KBaSr₂Sc₂W₂O₁₂ (P-4m2, tetragonal) by G0W0@r2SCAN => quasiparticle band narrowing at the Fermi energy (G₀W₀ on top of r²SCAN) 14 %, occupied bandwidth from G₀W₀ on top of r²SCAN 0.24 eV, Fermi-level renormalisation factor Z from single-shot GW on r²SCAN 0.56
InNbO₂F (P4/mmm, tetragonal) by G0W0@r2SCAN => quasiparticle band narrowing at the Fermi energy (G₀W₀ on top of r²SCAN) 2 %, occupied bandwidth from G₀W₀ on top of r²SCAN 1.11 eV, Fermi-level renormalisation factor Z from single-shot GW on r²SCAN 0.58
Ba₂TaNb₄O₉ (P4/mmm, tetragonal) by G0W0@r2SCAN => quasiparticle band narrowing at the Fermi energy (G₀W₀ on top of r²SCAN) -2 %, occupied bandwidth from G₀W₀ on top of r²SCAN 9.13 eV, Fermi-level renormalisation factor Z from single-shot GW on r²SCAN 0.65
Ca₂AlGeO₆ (Fm-3m, cubic) by G0W0@r2SCAN => quasiparticle band narrowing at the Fermi energy (G₀W₀ on top of r²SCAN) 10 %, occupied bandwidth from G₀W₀ on top of r²SCAN 7.54 eV, Fermi-level renormalisation factor Z from single-shot GW on r²SCAN 0.50